Calculated properties

Task: estimate the r²SCAN result for a neutral Zn-on-Sc antisite (next to 3 Sc, 1 Y and 12 Zn) in YSc3Zn8 (space group #156) (36-atom host supercell, chemical potentials taken from the elemental phases).
Answer: formation energy E_f 0.74 eV

Q: What does PBEsol give for the (010) surface of Pd3NiZn2 (space group Cmmm) (6.3 Å film)?
A: The electronic density of states near the Fermi level (within about 0.2 eV) is 0.869 states/eV per atom, the degree of spin polarisation around E_F is -56.10 % and the largest single-site spin moment (m_max) is 0.496 μB.